Q: What does r2SCAN give for a neutral Al-site vacancy (site 1 of 4) in monoclinic indium gallium aluminum nitride (InGaAl₄N₆) (space group Cm, No. 8) (24-atom cell, from the pure elements)?
A: The formation energy is 9.55 eV.

Task: estimate the PBEsol result for a neutral Cu interstitial in WO3 (space group P4/nmm) (32-atom cell, O-rich).
Answer: formation energy 1.54 eV

Q: What does PET-OMat-S (machine-learned potential) give for a neutral Sn vacancy in Cu2ZnSnS4 (space group I-4) (32-atom cell, from the pure elements)?
A: The formation energy is 3.13 eV.

Q: What does r2SCAN+rVV10 give for a neutral O-site vacancy (site 1 of 2) in monoclinic PbSb₂O₃S₃ (space group Cm, No. 8) (27-atom cell, from the pure elements) (remark: doubtful: it includes the strain energy of another functional's geometry)?
A: The formation energy is 3.03 eV.